Computed values

regular C-C bond plus S near the SiO$_2$-on-4H-SiC interface, polar faces, model 4, 1.1 Å deep in 4H-SiC, interface 1, Si-face (0001) 4H-SiC/SiO$_2$ | HSE06 (remark: one site in one model; the defect moves or rebonds away from this site; this method missed its lab check) | A$_{iso}$(33S) of the atom with the highest spin population, q = +1: 29.3 MHz
amorphous 1:2:1 indium-gallium-zinc oxide, O atom (neighbours Ga at 1.77 Å (which has 3 O), Zn at 1.98 Å (4 O), In at 2.10 Å (5 O); 3.03 Å from the defect) at an O vacancy (charge 0; the missing O was bonded to 1 In and 2 Ga; nearest metals Ga at 1.6 Å, In at 1.9 Å, Ga at 2.4 Å, Zn at 2.8 Å and In at 3.6 Å) | LAK ΔSCF on r²SCAN geometries (remark: not checked against measurements; a learned potential made the glass) | oxygen 1s core-level binding energy minus its mean value in the film without defects: 0.10 eV
amorphous Ga-Zn oxide (Ga:Zn = 1:2), O atom (bonded to 1 Ga and 3 Zn; 3.93 Å from the defect) at interstitial H (charge -1; as a hydroxyl; nearest metals Zn at 2.4 Å, Zn at 2.5 Å, Ga at 2.6 Å, Zn at 2.7 Å and Ga at 3.2 Å) | r2SCAN (remark: such values missed their lab check; a learned potential made the glass; the structure isn't a minimum in HSE06; metals trap two of the electrons, and in HSE06 such forms are almost never as stable as charge +1; includes a lasting rearrangement of the glass) | ¹⁷O quadrupolar coupling constant C_Q: -2.88 MHz | quadrupolar asymmetry: 0.54
elementary step HI* → H* + I* on the (111) surface of Al$_3$Sc terminated by both Al and Sc, pre-covered with 6.0 I per nm², surface cell area 1.16 nm² | harmonic transition-state theory on optB88-vdW//rev-vdW-DF2 (remark: the same calculation in rev-vdW-DF2 missed its lab check on clean surfaces' barriers) | log10(k$_1$/s⁻¹), forward step, T = 200 °C: 10.9 | log10(k$_1$/s⁻¹), forward step, T = 300 °C: 11.2 | log10(k$_1$/s⁻¹), forward step, T = 400 °C: 11.5 | 300 °C reverse rate constant per site at unit coverages, log10(k/s⁻¹): 2.6 | log10 of the reactive sticking coefficient at 300 °C, neglecting site blocking by the layer: -1.1
ligand-exchange pathway from SiCl$_2$(CH$_3$)$_2$ + Al(CH$_3$)$_3$ to SiCl(CH$_3$)$_3$ + Al(CH$_3$)$_2$Cl in the gas phase | ωB97M-V//ωB97X-D3(BJ) (remark: not checked against measurements) | activation enthalpy ΔH‡ at 298 K for the singlet pathway from isolated reactants: 83.7 kJ/mol
cobalt aluminide (CoAl) (Pm-3m, no. 221), point defect He$_\text{i}$, ground-state configuration, He in 2-fold Co coordination, gaseous He as reservoir | RPBE on rescaled r²SCAN geometries (remark: not checked against measurements; run without spin, though r2SCAN would give the crystal moments) | solution energy without ZPE correction: 5.63 eV | E$_{sol}$ incl. r2SCAN ZPE: 5.73 eV
O_i close to the Si(001)–HfO$_2$ boundary, 7.1 Å into the amorphous HfO2 from interface 2, the lower (001) face of Si against HfO2, bonded to 2 Hf + 1 O at charge 0, bonded to 3 Hf at charge -2 | r2SCAN (remark: one site in one model; shallow levels aren't counted; includes a wider rearrangement of the stack; its depth differs with its charge) | defect charge stable across the Si bandgap: -2 e
ZrSi2 (Cmcm), interstitial H next to a vacancy of Zr | RPBE (remark: not checked against measurements) | E$_f$ − E$_f$,min for H sites, Zr-rich limit bounded by zero native defect formation energy: 3.43 eV | E$_f$ − E$_f$,min for H sites, Si-rich limit bounded by zero native defect formation energy: 0.00 eV | formation energy above that of the most favorable H site, for chemical potentials at the middle of their allowed range: 1.21 eV